Simulation summary

DFT-PBEsol gives Ga₈Au₃Ag₃Sr₂ (space group Immm, orthorhombic) a volume of 20.4 Å³/atom.